DFT results

## tetragonal Au$_2$Mn(110) surface [I4/mmm], thickness t = 9.4 Å
PBEsol results
net magnetic moment μ: 1.38 μB/atom

## monoclinic CoGeRuSi(100) surface [P2$_1$], thickness t = 13.9 Å
PBE results
net magnetic moment μ: 0.07 μB/atom

## orthorhombic FeMn$_2$O$_6$ [Cmce], sheet, 1L
LDA results
remark: not the ground state
net magnetic moment μ: 0.89 μB/atom

## double perovskite Ba$_2$CuO$_6$W
vdW-DF-cx results
remark: doubtful: it relaxed to a cell whose proportions differ from the given one's by over 8%
net magnetic moment μ: 0.00 μB/atom